Simulation summary

ordered GaSe0.5S0.5 in P3m1, no. 156, ordering with P3m1 symmetry, 33% of pairs unlike by PET-OMAD-S+D3(BJ) (machine-learned potential) -> energy relative to the P-6m2 ordering with 33% unlike pairs 1.397 meV atom⁻¹
CInScTa in P3m1, no. 156, ordering with P3m1 symmetry, 17% of pairs unlike by RPBE (remark: doubtful: it includes the strain energy of another functional's geometry) -> energy relative to the P-6m2 ordering with 33% unlike pairs 33.55 meV atom⁻¹
In2SeS in P3m1, P3m1 order with 17% unlike pairs by PBE+D3 (remark: doubtful: it includes the strain energy of another functional's geometry) -> energy relative to the P-6m2 ordering with 33% unlike pairs -0.017 meV atom⁻¹